1. (CH3)2NNH2 adsorbed on Ir(111) with a precoverage of 7.8 CO nm⁻², 1.03 nm² cell: rev-vdW-DF2 (remark: the layer rearranges into a higher form than its reference, and a lower one may exist) shortest bond from adsorbate N to surface Ir 2.14 Å, C-N bond length within the adsorbate 1.48 Å, N-N bond length within the adsorbate 1.49 Å